First-principles data

r²SCAN+rVV10 run on alpha-SeO2(201) slab, terminated by O over Se finished: vertical relaxation of surface oxygen (negative towards the centre of the slab) = 0.42 Å
r²SCAN run on MgB4(001) slab (Pnma), terminated by 2 B over MgB2 finished: vertical relaxation of surface boron (negative towards the centre of the slab) = -0.24 Å
r²SCAN run on BaNi2Ge2 (Pnma), (110) surface, ending in Ge over Ba finished: vertical relaxation of surface germanium (negative towards the centre of the slab) = -0.13 Å
r²SCAN run on double perovskite Sr2YSbO6(010) slab, terminated by O over O and SrO finished: vertical relaxation of surface oxygen (negative towards the centre of the slab) = -0.36 Å
r²SCAN+rVV10 run on P(010) slab (Pmna), terminated by P over P finished: vertical relaxation of surface phosphorus (negative towards the centre of the slab) = 0.01 Å
r²SCAN run on Ca2Cu2Al3 (C2/m), (20-1) surface, ending in half a plane of Ca over Al finished: vertical relaxation of surface calcium (negative towards the centre of the slab) = -0.12 Å
r²SCAN+U run on SrNi2F6(10-10) slab (P-31m), terminated by a half-occupied layer of SrF2 over Ni finished: vertical relaxation of surface fluorine (negative towards the centre of the slab) = -0.03 Å, vertical relaxation of surface strontium (negative towards the centre of the slab) = -0.40 Å
r²SCAN run on FeN2(100) slab (Pnnm), terminated by N over Fe finished: vertical relaxation of surface nitrogen (negative towards the centre of the slab) = 1.93 Å
r²SCAN run on V3Sn(010) slab (Cmcm), terminated by VSn over 2 V finished: vertical relaxation of surface vanadium (negative towards the centre of the slab) = -0.02 Å, vertical relaxation of surface tin (negative towards the centre of the slab) = 0.12 Å
r²SCAN run on Na3GaS3(100) slab (P21/c), terminated by S over Na finished: vertical relaxation of surface sulfur (negative towards the centre of the slab) = -0.04 Å
r²SCAN run on NiAs-type TiS(0001) slab, terminated by a half-occupied layer of S over Ti finished: vertical relaxation of surface sulfur (negative towards the centre of the slab) = -0.11 Å
r²SCAN run on Zr5CuBi3(11-20) slab (P63/mcm), terminated by Bi over Zr, 2 Bi, 2 Zr and Zr4Cu2 finished: vertical relaxation of surface bismuth (negative towards the centre of the slab) = -0.45 Å
r²SCAN run on spinel Cu2GeO4 (I41/amd), (112) surface, ending in half a plane of O over half a plane of Cu, half a plane of O and O finished: vertical relaxation of surface oxygen (negative towards the centre of the slab) = -0.10 Å
r²SCAN run on FeCoSn2(100) slab (P2/m), terminated by a half-occupied layer of FeCo over 3 Sn finished: vertical relaxation of surface iron (negative towards the centre of the slab) = -0.20 Å, vertical relaxation of surface cobalt (negative towards the centre of the slab) = -0.30 Å
r²SCAN+U run on Cs2NaCoF6(11-1) slab (C2/m), terminated by Cs over F finished: vertical relaxation of surface cesium (negative towards the centre of the slab) = -0.27 Å
r²SCAN+U+rVV10 run on In2Cr3F8(001) slab (P-1), terminated by In over F finished: vertical relaxation of surface indium (negative towards the centre of the slab) = -0.01 Å
r²SCAN run on Pt5ZnAs(100) slab (P4/mmm), terminated by a half-occupied layer of Pt2Zn over Pt3As finished: vertical relaxation of surface platinum (negative towards the centre of the slab) = -0.15 Å, vertical relaxation of surface zinc (negative towards the centre of the slab) = 0.05 Å
r²SCAN run on Ba2TaO5(100) slab (Pnma), terminated by BaO2 over O, Ta and Ba finished: vertical relaxation of surface oxygen (negative towards the centre of the slab) = -0.22 Å, vertical relaxation of surface barium (negative towards the centre of the slab) = -0.19 Å
r²SCAN run on LiInNb3Cl9(001) slab (P-1), terminated by In over Cl finished: vertical relaxation of surface indium (negative towards the centre of the slab) = -0.49 Å
r²SCAN run on Nb3S4(11-20) slab (P63/m), terminated by a half-occupied layer of S over Nb finished: vertical relaxation of surface sulfur (negative towards the centre of the slab) = 0.07 Å
r²SCAN+rVV10 run on Yb(H2PO2)3(100) slab (C2/m), terminated by H over 2 H, H and P finished: vertical relaxation of surface hydrogen (negative towards the centre of the slab) = -0.01 Å
r²SCAN run on HfMnSi (Pnma), (001) surface, ending in Mn over Si finished: vertical relaxation of surface manganese (negative towards the centre of the slab) = 0.04 Å
r²SCAN+U run on 2H-BaNiO3 (P63/mmc), (11-20) surface, ending in O over BaNiO finished: vertical relaxation of surface oxygen (negative towards the centre of the slab) = -0.15 Å
r²SCAN run on NiIrO4(110) slab (Cmmm), terminated by a half-occupied layer of Ni over O finished: vertical relaxation of surface nickel (negative towards the centre of the slab) = -0.42 Å
r²SCAN run on spinel ZnGa2O4 (Fd-3m), (110) surface, ending in half a plane of O over half a plane of Ga, half a plane of O and ZnGaO2 finished: vertical relaxation of surface oxygen (negative towards the centre of the slab) = 0.08 Å
r²SCAN run on Tm2Cu2In (P4/mbm), (100) surface, ending in Tm over Cu finished: vertical relaxation of surface thulium (negative towards the centre of the slab) = -0.15 Å
r²SCAN+rVV10 run on Ba2AlS4(100) slab (P-1), terminated by S over AlS finished: vertical relaxation of surface sulfur (negative towards the centre of the slab) = -0.11 Å
r²SCAN run on Rb4B9S9 (P-1), (001) surface, ending in Rb over S finished: vertical relaxation of surface rubidium (negative towards the centre of the slab) = -0.10 Å
r²SCAN+rVV10 run on EuAuSb(10-10) slab (P63/mmc), terminated by a half-occupied layer of Eu over AuSb finished: vertical relaxation of surface europium (negative towards the centre of the slab) = -0.34 Å
r²SCAN run on CePtAl2(001) slab (Cmcm), terminated by Al over CePt finished: vertical relaxation of surface aluminum (negative towards the centre of the slab) = -0.16 Å
r²SCAN+rVV10 run on Ba3Zn2As4(010) slab (C2/m), terminated by Ba3Zn2As4 over Ba3Zn2As4 finished: vertical relaxation of surface zinc (negative towards the centre of the slab) = -0.23 Å, vertical relaxation of surface arsenic (negative towards the centre of the slab) = 0.02 Å
r²SCAN run on Cu2GeO3(010) slab (Cc), terminated by O over Cu finished: vertical relaxation of surface oxygen (negative towards the centre of the slab) = -0.30 Å